HSE predicts that LiHf2N3 (Cmcm, orthorhombic) has a formation enthalpy of -1.58 eV atom⁻¹. HISS predicts that CsHg2ScCl6 (I-4m2) has a calculated electronic band gap at the HISS level of 3.24 eV and a calculated E_g^dir − E_g (HISS) of 0.00 eV.